Simulation summary

PBE+D3 gives MgZn5O6 [P3m1] (+2% biaxial strain in the (0001) plane) (remark: doubtful: the differences between the cells may be largely numerical noise or rounding) a hole mass (harmonic mean over directions) of 0.664 m_e.
WC predicts that orthorhombic TaScO4 [Cmmm, #65] (on the lattice of AlTaO4) has a hole mass (harmonic mean over directions) of 1.816 m_e.
vdW-DF-C09 gives tetragonal AlCuGeSe4 [I-4, #82] (-2% biaxial strain in the (100) plane) a hole mass (harmonic mean over directions) of 0.272 m_e.
DFT (PBEsol) predicts that trigonal AlInSb2 [P3m1, #156] has a hole mass (harmonic mean over directions) of 0.085 m_e, a shear modulus (Hill average) of 23.97 GPa, a Young's modulus (Hill average) of 61.63 GPa, an elastic constant C11 of 83.07 GPa and an elastic constant C12 of 33.48 GPa.
rev-vdW-DF2 predicts that monoclinic W3MoS6Se2 [Cm, #8] (+1.6% uniaxial strain along [001], other dimensions held) has a hole mass (harmonic mean over directions) of 0.672 m_e.
DFT (LDA) predicts that CsBaBr3 [Pnma] has a hole mass (harmonic mean over directions) of 1.519 m_e.
DFT (PBE) predicts that cubic Hf2SrBaO6 [Fm-3m, #225] (remark: doubtful) has a hole mass (harmonic mean over directions) of 1.239 m_e.
WC gives orthorhombic LiNa5S6 [Amm2, #38] a hole mass (harmonic mean over directions) of 0.972 m_e.
mBJ predicts that orthorhombic Al2GaBN4 [Fmm2, #42] (remark: doubtful) has a hole mass (harmonic mean over directions) of 0.652 m_e.
PW91 gives orthorhombic Ti2ZrHfO8 [C222, #21] (+1.5% biaxial strain in the (001) plane) (remark: doubtful) a hole mass (harmonic mean over directions) of 3.008 m_e.
DFT (PBEsol) gives tetragonal MoWO6 [P4cc, #103] (remark: doubtful) a hole mass (harmonic mean over directions) of 1.806 m_e.
rSCAN gives monoclinic SnSi2Ge3 [Cm, #8] (Cm order) a hole mass (harmonic mean over directions) of 0.108 m_e.
PBEsol+U gives a two-dimensional crystal of CuF2 a hole mass (harmonic mean over directions) of 2.004 m_e and a largest spin moment on one atom of 0.790 μB.
DFT (PBE) gives a two-dimensional crystal of MoS3 (-0.75% uniaxial strain along a shortest lattice vector) (remark: doubtful: the cells may differ in a second way, such as a distortion that only some of them made, so their differences needn't come from the stated change) a hole mass (harmonic mean over directions) of 7.041 m_e and an energy relative to the unstrained cell of 0.345 meV/atom.
vdW-DF2 predicts that PbHg4Se5 [Imm2] has a hole mass (harmonic mean over directions) of 1.715 m_e.
DFT (PBEsol) gives cubic PbMg4SiO8 [F-43m, #216] (remark: doubtful) a hole mass (harmonic mean over directions) of 3.485 m_e.
DFT (PBE) predicts that a two-dimensional crystal of GaInS2 (+1% uniaxial strain along a shortest lattice vector) has a hole mass (harmonic mean over directions) of 3.372 m_e, an energy relative to the unstrained cell of 0.512 meV/atom and a uniaxial stress, positive in tension of 0.616 N/m.
DFT (LDA) gives monoclinic ScAuCl4 [C2/m, #12] a hole mass (harmonic mean over directions) of 1.685 m_e.
DFT (PBE) gives CdSnSTe [R3m] (remark: doubtful: the gap is so narrow that the bands may be inverted) a hole mass (harmonic mean over directions) of 0.433 m_e.
DFT (LDA) gives rhombohedral InScY2N4 [R3m, #160] a hole mass (harmonic mean over directions) of 0.426 m_e.
DFT (PBE) gives monoclinic Ta2ScYO8 [P2, #3] (remark: doubtful) a hole mass (harmonic mean over directions) of 2.846 m_e.
DFT (PBEsol) gives orthorhombic VGaO4 [Cmmm, #65] a hole mass (harmonic mean over directions) of 1.868 m_e.
mBJ gives tetragonal AlScLu2O6 [I4/m, #87] (at 16 GPa) (remark: doubtful) a hole mass (harmonic mean over directions) of 1.450 m_e.
Measurements on unstrained SiC (phase not stated) find a hole mass of 1 m_e (mean value). DFT (PBEsol) predicts that 8H-SiC [P63mc] (+3% biaxial strain in the (10-10) plane) has a hole mass (harmonic mean over directions) of 0.588 m_e and a mean in-plane stress, positive in tension of 14.81 GPa.